Within LDA, NaAu2 (Fd-3m) (remark: doubtful: the k-mesh, or the interpolation on it, may be too coarse) is found to have a density of states within about 0.4 eV of the Fermi energy of 0.257 states/eV per atom. orthorhombic CoNi₃Si₈ (Cmmm) was studied in GGA-PBE, where its density of states within about 0.4 eV of the Fermi energy equals 0.207 states/eV per atom. Ge on the Si site (4-fold site) in rhombohedral CoNiSi₄ (R3̄m) (6.25% Ge-doped) was studied in AM05, where its density of states within about 0.4 eV of the Fermi energy equals 0.200 states/eV per atom. Within LDA, neutral interstitial C in orthorhombic Nb₂MoN₃ (Cmcm) (simulation box of 36 atoms) is found to have a density of states within about 0.4 eV of the Fermi energy of 0.312 states/eV per atom. Within GGA-PBEsol, trigonal ordered CuS₀.₅Se₀.₅ (P3m1) is found to have a density of states within about 0.4 eV of the Fermi energy of 0.342 states/eV per atom. SnGe (F-43m) was studied in r²SCAN, where its density of states within about 0.4 eV of the Fermi energy equals 0.043 states/eV per atom. Within GGA-PBEsol, a neutral missing Fe atom in tetragonal LiFeP (P4/nmm) (simulation box of 24 atoms) is found to have a density of states within about 0.4 eV of the Fermi energy of 0.491 states/eV per atom. H on the O site in pyrite-type ruthenium oxide (1 of 16 replaced) was studied in r²SCAN (remark: doubtful: the average over energy may be far from the value at the Fermi level itself, and can even change the other way), where its density of states within about 0.4 eV of the Fermi energy equals 0.494 states/eV per atom. Within RPBE, Sr on the K site in tetragonal KBi₂ (I4₁/amd) (+3.6% biaxial strain in the (001) plane, 1/8 doping) (remark: doubtful) is found to have a density of states within about 0.4 eV of the Fermi energy of 0.458 states/eV per atom. Ag substituting for Pd (site 2 of 3) in Y3Pd4 (R-3) (1 in 16) was studied in GGA-PBEsol, where its density of states within about 0.4 eV of the Fermi energy equals 0.553 states/eV per atom. Neutral interstitial N in δ-titanium(II) hydride (simulation box of 48 atoms) was studied in GGA-PBE, where its density of states within about 0.4 eV of the Fermi energy equals 0.441 states/eV per atom. Within rev-vdW-DF2, orthorhombic CdB₄Sn (Pmmm) is found to have a density of states within about 0.4 eV of the Fermi energy of 0.260 states/eV per atom. trigonal NbSiC₂ (P3m1) was studied in revTPSS, where its density of states within about 0.4 eV of the Fermi energy equals 0.354 states/eV per atom. Within PW91, P on the Se site in orthorhombic Na₄Au₂CSe (Amm2) (1 of 4 replaced) (remark: doubtful) is found to have a density of states within about 0.4 eV of the Fermi energy of 0.152 states/eV per atom. Within LAK, a neutral missing Nb atom in tetragonal NbMoRu₆ (P4/mmm) (+2% biaxial strain in the (001) plane, 32-atom supercell) is found to have a density of states within about 0.4 eV of the Fermi energy of 1.129 states/eV per atom. Within GGA-PBEsol, Se on the F site in orthorhombic Ta₂F (Fmmm) (1 of 12 replaced) is found to have a density of states within about 0.4 eV of the Fermi energy of 0.673 states/eV per atom. Within GGA-PBEsol, orthorhombic Ge₂SiC (Pmm2) (remark: doubtful: the cell's symmetry or starting geometry may have kept it from a lower structure) is found to have a density of states within about 0.4 eV of the Fermi energy of 0.219 states/eV per atom. The neutral vacancy in hexagonal close-packed aluminium (simulation box of 48 atoms) was studied in r²SCAN (remark: doubtful), where its density of states within about 0.4 eV of the Fermi energy equals 0.397 states/eV per atom. The neutral Th self-interstitial in L12 ThRh₃ (simulation box of 32 atoms) was studied in LDA+SOC, where its density of states within about 0.4 eV of the Fermi energy equals 0.977 states/eV per atom. Within r²SCAN, tetragonal TiVO₄ (P4̄2₁m) is found to have a density of states within about 0.4 eV of the Fermi energy of 0.349 states/eV per atom, a spin polarization around the Fermi energy of 99.56 % and a largest single-site spin moment (m_max) of 1.022 μ_B. Within r²SCAN, Zr on the Hf site in cubic Hf₃NbN₄ (Pm3̄m) (8.33% Zr-doped) is found to have a density of states within about 0.4 eV of the Fermi energy of 0.383 states/eV per atom. trigonal ordered NbSe₁.₅Te₀.₅ (P3m1) was studied in PBE+D3(BJ) (remark: doubtful: the average over energy may be far from the value at the Fermi level itself, and can even change the other way), where its density of states within about 0.4 eV of the Fermi energy equals 0.732 states/eV per atom. Within MS2, Ga on the Cu site (next to 4 Al, 4 Cu and 4 Pd) in tetragonal FePd₃Cu₃Al (P4̄m2) (16.7% Ga-doped) is found to have a density of states within about 0.4 eV of the Fermi energy of 0.482 states/eV per atom, a spin polarization around the Fermi energy of -38.23 %, a M_tot per cell of 6.747 μ_B and a largest single-site spin moment (m_max) of 3.175 μ_B. tetragonal Ni₄AgCuSn₂ (P4/mmm) was studied in LDA, where its density of states within about 0.4 eV of the Fermi energy equals 0.537 states/eV per atom.